optB88-vdW//rev-vdW-DF2 predicts that an adlayer of N(CH3)2 on the Si termination of CoSi2(111) (1.12 nm² cell) (remark: not checked against measurements; the surface itself rearranges; at best metastable in rev-vdW-DF2; a forced packing, past saturation) has an adlayer formation energy per adsorbate at 7.2 nm⁻², from CH4(g), NH3(g) and H2(g) of 2.38 eV.